Simulation summary

Crystal  Space group  Case  Theory  Density of states N(E) averaged over approximately EF ± 0.2 eV [states/eV per atom]  Average band velocity magnitude at EF [10⁵ m/s]  Spin polarisation of the electronic states near the Fermi level [%]  Maximum local spin moment [μB]
VRhSb  F4̄3m  at 7.5 GPa  SCAN  0.633  2.134  100  1.149